PBE+D3(BJ) gives YLaTe<sub>6</sub> (Amm2) (under biaxial strain of +1.6% in the (001) plane) a strain energy E<sub>s</sub> of 6.549 meV atom⁻¹ and a mean in-plane stress σ<sub>∥</sub> (positive = tensile) of 2.142 GPa.